Calculated properties

Q: What does LAK on r2SCAN geometries give for an In atom (with a share of the trapped electrons; neighbours O at 2.12, 2.13, 2.21 and 2.27 Å; nearest metal In at 2.83 Å; 1.78 Å from the defect) at an O vacancy holding one H (charge -1; as H on metal; the missing O was bonded to 3 In and 1 Ga; nearest metals In at 1.6 Å, In at 1.8 Å, In at 2.2 Å, Zn at 3.5 Å and Ga at 3.6 Å) in amorphous InGaZnO4 (remark: such values missed their lab check, which had only other elements; a learned potential made the glass; metals trap two of the electrons, and in HSE06 such forms are almost never as stable as charge +1)?
A: The quadrupole coupling constant C_Q of ¹¹⁵In is -123 MHz and the EFG asymmetry parameter η is 0.64.